Calculated properties

crystal; symmetry; method; remark; mixing energy relative to Ti4MoNi and Nb4MoNi in the P4/mmm structure [meV per atom]
TiNb3MoNi; I4/mmm; r2SCAN+rVV10; doubtful: the cell and its end members may not have kept one structure; -50.41